First-principles data

non-crystalline InGaZnO<sub>4</sub>, O atom (bonded to 2 In and 1 Ga; 2.62 Å from the defect) at interstitial H (charge -1; as H on metal; nearest metals In at 1.8 Å, Zn at 2.0 Å, In at 2.2 Å, In at 2.7 Å and Zn at 2.8 Å) by DFT (r2SCAN) (remark: such values missed their lab check; a learned potential made the glass; usually not the lowest form at this charge) -> nuclear quadrupole coupling constant C_Q of ¹⁷O 5.52 MHz, electric-field-gradient (EFG) asymmetry η 0.29
zinc blende GaN with Be on 4.17% of the cation sites and O on 4.17% of the anion sites, stress-free, one quasi-random Ga46Be2N46O2 cell by DFT (LDA) (remark: not checked against measurements) -> total energy difference with respect to the wurtzite phase 11.0 meV per formula unit
La substituting for Al in a stack of amorphous Al<sub>2</sub>O<sub>3</sub> sandwiched between TiN(001) electrodes, at interface 1, 3.0 Å from the electrode's outer plane, bonded to 4 O, 8.6×10¹³ per cm² by LAK (remark: one site in one model; includes a wider rearrangement of the stack; only its sign was checked against measurements) -> change in electron barrier height, ΔΦ<sub>B</sub>,n (positive = higher EWF) 0.12 eV
acetylacetone (enol) adsorbed on Si(111), with one CH3 on each top Si atom, coverage 0.87 per nm², intact by ωB97M-V//r2SCAN+rVV10 (remark: not checked against measurements) -> ΔE<sub>ads</sub> (negative means binding) -0.47 eV